Relaxed structures from a DFT study of the reaction CH3* → CH3(g) (desorption of a radical) at a surface In atom on otherwise clean InP(111)A-2×2

They can include metastable forms and reference structures, such as a clean host or a free molecule. Learned potentials proposed many of the starting structures, and made any amorphous part.

A slab (CH12In45P48, net moment 1 μB), relaxed in r2SCAN+rVV10 with the first 33 atoms held:
106
Lattice="14.4172 0 0 7.2086 12.4857 0 0 0 27.5" pbc="T T F"
H 7.209 0 6
H 3.604 2.081 6
H 10.813 2.081 6
H 14.417 4.162 6
H 3.604 6.243 6
H 10.813 6.243 6
H 7.209 8.324 6
H 10.813 10.405 6
H 18.022 10.405 6
P 0 0 7.43
P 7.209 0 7.43
P 3.604 2.081 7.43
P 10.813 2.081 7.43
P 7.209 4.162 7.43
P 14.417 4.162 7.43
P 3.604 6.243 7.43
P 10.813 6.243 7.43
P 7.209 8.324 7.43
P 14.417 8.324 7.43
P 10.813 10.405 7.43
P 18.022 10.405 7.43
In 2.403 0 8.28
In 9.611 0 8.28
In 6.007 2.081 8.28
In 13.216 2.081 8.28
In 2.403 4.162 8.28
In 9.611 4.162 8.28
In 6.007 6.243 8.28
In 13.216 6.243 8.28
In 9.611 8.324 8.28
In 16.82 8.324 8.28
In 6.007 10.405 8.28
In 13.216 10.405 8.28
P 9.61 0.002 10.798
P 5.977 2.034 10.835
P 13.191 2.128 10.828
P 2.406 4.162 10.799
P 9.671 4.162 10.834
P 13.192 6.197 10.829
P 5.977 6.29 10.835
P 9.61 8.322 10.798
P 16.877 8.326 10.834
P 20.396 10.358 10.833
P 13.187 10.451 10.833
P 9.668 12.484 10.834
In 12.035 0.002 11.633
In 1.193 2.063 11.63
In 8.398 2.102 11.634
In 4.828 4.162 11.648
In 8.398 6.222 11.635
In 15.611 6.261 11.631
In 12.035 8.321 11.634
In 8.398 10.421 11.634
In 15.607 10.388 11.634
In 12.021 4.162 11.802
In 4.808 8.324 11.811
In 12.017 12.484 11.81
P 11.993 0.028 14.184
P 1.21 2.088 14.184
P 8.414 2.075 14.186
P 4.807 4.162 14.202
P 8.415 6.25 14.186
P 15.627 6.236 14.184
P 11.993 8.296 14.184
P 8.412 10.391 14.189
P 15.621 10.419 14.189
P 12.034 4.162 14.32
P 19.223 8.33 14.336
P 12.014 12.479 14.335
In 14.41 -0.001 14.996
In 7.231 4.163 15.042
In 14.409 8.324 14.996
In 7.251 0.009 15.138
In 3.585 2.116 15.133
In 10.779 2.084 15.146
In 14.472 4.161 15.133
In 3.584 6.208 15.135
In 10.78 6.239 15.149
In 7.252 8.315 15.138
In 10.797 10.35 15.117
In 18.006 10.459 15.117
P 7.193 4.164 17.61
P 14.424 8.339 17.601
P 7.215 12.469 17.601
P 7.495 0.024 17.722
P 10.7 1.961 17.682
P 3.429 2.302 17.717
P 14.756 4.161 17.712
P 17.844 6.02 17.719
P 10.699 6.371 17.685
P 7.495 8.301 17.723
P 10.676 10.102 17.702
P 17.886 10.707 17.702
In 5.902 1.959 17.808
In 13.161 2.231 17.805
In 13.159 6.091 17.805
In 5.898 6.369 17.809
In 16.998 8.367 17.782
In 5.921 10.239 17.789
In 13.13 10.57 17.788
In 9.79 12.443 17.782
In 9.65 4.167 18.54
C 9.498 4.166 20.708
H 8.937 3.291 21.037
H 8.987 5.069 21.041
H 10.493 4.137 21.155

A slab (CH12In45P48, net moment 1 μB), relaxed in r2SCAN+rVV10 with the first 33 atoms held:
106
Lattice="14.4172 0 0 7.2086 12.4857 0 0 0 27.5" pbc="T T F"
H 7.209 0 6
H 3.604 2.081 6
H 10.813 2.081 6
H 14.417 4.162 6
H 3.604 6.243 6
H 10.813 6.243 6
H 7.209 8.324 6
H 10.813 10.405 6
H 18.022 10.405 6
P 0 0 7.43
P 7.209 0 7.43
P 3.604 2.081 7.43
P 10.813 2.081 7.43
P 7.209 4.162 7.43
P 14.417 4.162 7.43
P 3.604 6.243 7.43
P 10.813 6.243 7.43
P 7.209 8.324 7.43
P 14.417 8.324 7.43
P 10.813 10.405 7.43
P 18.022 10.405 7.43
In 2.403 0 8.28
In 9.611 0 8.28
In 6.007 2.081 8.28
In 13.216 2.081 8.28
In 2.403 4.162 8.28
In 9.611 4.162 8.28
In 6.007 6.243 8.28
In 13.216 6.243 8.28
In 9.611 8.324 8.28
In 16.82 8.324 8.28
In 6.007 10.405 8.28
In 13.216 10.405 8.28
P 9.61 0.002 10.798
P 5.977 2.034 10.835
P 13.191 2.127 10.828
P 2.407 4.162 10.799
P 9.671 4.162 10.833
P 13.192 6.197 10.828
P 5.977 6.29 10.835
P 9.61 8.322 10.798
P 16.877 8.326 10.834
P 20.395 10.358 10.833
P 13.187 10.451 10.833
P 9.669 12.484 10.834
In 12.035 0.002 11.634
In 1.193 2.062 11.63
In 8.398 2.102 11.634
In 4.828 4.162 11.648
In 8.398 6.222 11.634
In 15.611 6.262 11.63
In 12.035 8.322 11.634
In 8.398 10.421 11.634
In 15.607 10.388 11.634
In 4.808 -0.001 11.81
In 12.021 4.162 11.801
In 4.808 8.324 11.81
P 11.993 0.027 14.184
P 1.21 2.088 14.184
P 8.414 2.075 14.186
P 4.807 4.162 14.202
P 15.628 6.236 14.184
P 8.415 6.25 14.186
P 11.993 8.297 14.184
P 8.412 10.391 14.19
P 15.621 10.419 14.19
P 12.035 4.162 14.319
P 19.223 8.329 14.336
P 12.014 12.479 14.335
In 14.409 -0.001 14.995
In 7.231 4.163 15.043
In 14.409 8.324 14.995
In 7.251 0.009 15.138
In 3.585 2.115 15.133
In 10.779 2.085 15.146
In 14.472 4.162 15.132
In 3.585 6.208 15.134
In 10.78 6.239 15.148
In 7.251 8.315 15.139
In 10.797 10.351 15.118
In 18.006 10.458 15.117
P 7.192 4.164 17.612
P 14.424 8.339 17.601
P 7.214 12.469 17.601
P 7.495 0.024 17.722
P 10.699 1.96 17.681
P 3.428 2.303 17.717
P 14.756 4.161 17.711
P 17.843 6.018 17.718
P 10.699 6.37 17.683
P 7.494 8.301 17.723
P 10.676 10.103 17.703
P 17.885 10.706 17.703
In 5.901 1.959 17.809
In 13.16 2.231 17.804
In 13.159 6.091 17.804
In 5.897 6.369 17.809
In 16.999 8.366 17.782
In 5.921 10.24 17.789
In 13.13 10.569 17.788
In 9.79 12.444 17.782
In 9.649 4.165 18.538
C 9.522 4.167 20.709
H 8.949 3.304 21.048
H 9.036 5.081 21.05
H 10.524 4.117 21.138
